Simulation summary

Co₆Mg₂C (space group Fm3̄m) | r2SCAN | mean Bader basin volume (Mg) 5.0 Å³ | mean Bader basin volume (Co) 13.8 Å³ | mean Bader basin volume (C) 8.8 Å³
C14H15ClCuN2O7 (space group P-1) | r²SCAN+rVV10 | mean Bader basin volume (N) 11.9 Å³ | mean Bader basin volume (H) 4.6 Å³ | mean Bader basin volume (Cu) 10.8 Å³ | mean Bader basin volume (C) 8.8 Å³ | mean Bader basin volume (O) 16.4 Å³ | mean Bader basin volume (Cl) 29.8 Å³
HfNiLa₂S₅ (space group Cmc2₁) | r2SCAN | mean Bader basin volume (La) 20.1 Å³ | mean Bader basin volume (Ni) 12.4 Å³ | mean Bader basin volume (Hf) 12.8 Å³ | mean Bader basin volume (S) 24.1 Å³
PdSr₂As₂ (space group C2/m) | r²SCAN+rVV10 | mean Bader basin volume (Sr) 19.7 Å³ | mean Bader basin volume (Pd) 24.7 Å³ | mean Bader basin volume (As) 31.7 Å³
K3LiIrO4 (space group C2/c) | r2SCAN | mean Bader basin volume (K) 19.3 Å³ | mean Bader basin volume (Li) 2.8 Å³ | mean Bader basin volume (Ir) 20.0 Å³ | mean Bader basin volume (O) 16.5 Å³
C₁₈H₁₆FNO₂ (space group P2₁) | r²SCAN+rVV10 | mean Bader basin volume (C) 10.7 Å³ | mean Bader basin volume (H) 5.6 Å³ | mean Bader basin volume (O) 17.6 Å³ | mean Bader basin volume (N) 13.2 Å³ | mean Bader basin volume (F) 16.0 Å³
Mn₂Ti₃Ge₃ (space group P6₃/mcm) | r2SCAN | mean Bader basin volume (Ti) 12.3 Å³ | mean Bader basin volume (Mn) 11.9 Å³ | mean Bader basin volume (Ge) 20.3 Å³
AlY₆Te₃Se₂ (space group C2/m) | r²SCAN+rVV10 | mean Bader basin volume (Y) 17.1 Å³ | mean Bader basin volume (Al) 35.9 Å³ | mean Bader basin volume (Te) 39.9 Å³ | mean Bader basin volume (Se) 32.5 Å³